crystal & space group & functional & Debye temperature derived from elastic moduli [K] \\
\hline
Ga6NP3As2 & Pm & PET-MAD-S 1.6 (machine-learned potential) & 396.5 \\
In₆AsSb₅ & Amm2 & DFT-PBEsol & 187.0 \\
Ta₂Si₃C₅ & Cm & PET-OMat-S (machine-learned potential) & 479.5 \\
LuLi₂KSb₂ & C2/m & DFT-PBEsol & 228.5 \\
Zr2Ni3Ir & R-3m & PET-OMat-S (machine-learned potential) & 368.1 \\
Ca2Pd6Sb & C2/m & DFT-PBEsol & 256.1 \\
WMo₂La₃N₆ & C2/m & DFT-HSE06 & 518.2 \\
Sn₂CaRb₂Se₄ & C2/m & DFT-PBEsol & 167.6 \\